cyclo[CH2CH2CH2CH2CH2]* on Ru/Si-terminated CsCl-type RuSi(110) by RPBE//rev-vdW-DF2 (remark: the same calculation in rev-vdW-DF2 missed its lab check) -> adsorption energy ΔE_ads (exothermic negative) 0.32 eV, formation energy referenced to gas-phase CH4 and H2 4.43 eV
HfCl4/α-cristobalite SiO2(101) with 4.9 NH2 nm⁻², undissociated, 0.61 molecules/nm² by RPBE-D3//r2SCAN+rVV10 (remark: not checked against measurements; the surface is metastable, as it has a lower form) -> adsorbate binding energy Eb (more negative = stronger binding) -1.37 eV
SiCl4 adsorbed on Cl-terminated Si(111), with one Cl on each top Si atom, undissociated, 0.87 molecules/nm² by RPA+rSE@PBEsol//r2SCAN+rVV10 (remark: not checked against measurements) -> adsorbate binding energy Eb (more negative = stronger binding) -0.30 eV
WF6 adsorbed on fluorinated β-Ga2O3(010), with 2.9 terminal F and 8.7 bridging F per nm², coverage 0.73 per nm², intact by HSE06-D3//r2SCAN+rVV10 (remark: not checked against measurements; the surface is metastable, as it has a lower form) -> adsorbate binding energy Eb (more negative = stronger binding) -0.83 eV
SiCl4 adsorbed on Mo(110), with half a layer of O in threefold hollows (2×1), coverage 0.89 per nm², intact by vdW-DF2 (remark: not checked against measurements; at best metastable, as a reacted form is lower in r2SCAN+rVV10) -> adsorbate binding energy Eb (more negative = stronger binding) -0.43 eV
benzene adsorbed on β-Si3N4(0001) with 6.0 NH2 and 6.0 NH per nm², undissociated, 0.67 molecules/nm² by r2SCAN+rVV10 (remark: not checked against measurements) -> adsorbate binding energy Eb (more negative = stronger binding) -0.37 eV
CH3CH2I on W(110) by rev-vdW-DF2 (remark: this method missed its lab check) -> adsorption energy ΔE_ads (exothermic negative) -1.35 eV, formation energy taking CH4(g), HI(g) and H2(g) as reference states -0.12 eV
ZrCp(NMe2)3 adsorbed on hydroxylated α-Al2O3(0001), with 15.3 bridging OH per nm², undissociated, 0.73 molecules/nm² by r2SCAN+rVV10 (remark: not checked against measurements) -> adsorbate binding energy Eb (more negative = stronger binding) -1.13 eV
Cu(111) with adsorbed cyclo-C(O)CH2CHCHCHCHCHCH by rev-vdW-DF2 (remark: this method missed its lab check) -> adsorption energy ΔE_ads (exothermic negative) -1.17 eV, formation energy taking H2O(g), CH4(g) and H2(g) as reference states 9.35 eV
aniline adsorbed on hydroxylated monoclinic HfO2(-111), with 2.3 terminal OH, 2.3 bridging OH and 2.3 H2O per nm², undissociated, 0.76 molecules/nm² by rev-vdW-DF2//r2SCAN+rVV10 (remark: not checked against measurements) -> adsorbate binding energy Eb (more negative = stronger binding) -1.13 eV
Ti(NMe2)4 adsorbed on a free sheet of graphene, coverage 0.77 per nm², intact by r2SCAN+rVV10 (remark: not checked against measurements) -> adsorbate binding energy Eb (more negative = stronger binding) -0.66 eV
HCl(ads) on Cl-precovered Ru(0001) with an Cl areal density of 6.9 × 10^14 cm⁻², lateral cell area: 1.02 nm² by RPBE//rev-vdW-DF2 (remark: the same calculation in rev-vdW-DF2 missed its lab check on clean surfaces; an adsorbed state may be short-lived) -> adsorption energy ΔE_ads (exothermic negative) 0.02 eV
AlH(CH3)2 adsorbed on O-precovered (16.7 nm⁻²) Al-terminated RuAl(100), lateral cell area: 1.07 nm² by rev-vdW-DF2 (remark: this method missed its lab check on clean surfaces; the surface itself rearranges; an adsorbed state may be short-lived; it may split as it lands; the layer has a lower arrangement that the search missed) -> adsorption energy ΔE_ads (exothermic negative) -2.05 eV, E_ads − E_ads(clean surface), positive if weaker -0.06 eV
HBr adsorbed on Si0.5Ge0.5(100)-(2×1), with one H on each dimer atom, coverage 0.82 per nm², intact by RPBE-D3//r2SCAN+rVV10 (remark: not checked against measurements; one random arrangement of the alloy) -> adsorbate binding energy Eb (more negative = stronger binding) -0.21 eV
atomic N adsorbed on amorphous InGaZnO4 with 6.9 OH per nm², coverage 0.86 per nm² by RPBE-D3//r2SCAN+rVV10 (remark: not checked against measurements; one small patch, and a learned potential made the glass; the surface is metastable, as it has a lower form; a bond of the surface opens) -> adsorbate binding energy Eb (more negative = stronger binding) -2.05 eV, adsorption energy E_ads, with ½ E(N2) as the adsorbate reference 3.00 eV
NH2 adsorbed on hydroxylated hexagonal La2O3(0001), with 10.0 OH per nm², coverage 0.83 per nm², intact by RPBE-D3//r2SCAN+rVV10 (remark: not checked against measurements; one of several forms of this termination; the surface is metastable, as it has a lower form) -> adsorbate binding energy Eb (more negative = stronger binding) -0.61 eV